Si2O3Cl2 (space group C2, No. 5)
functional: optB86b-vdW
net spin moment: 0.0 μB per atom

Cd3GeO5 (space group P4/nmm)
functional: r²SCAN+rVV10
net spin moment: 0.0 μB per atom

LiSiBS4 (space group I-4)
functional: r2SCAN meta-GGA
net spin moment: 0.0 μB per atom

MgIrSi (space group Pnma, No. 62)
functional: DFT (PBEsol)
net spin moment: 0.0 μB per atom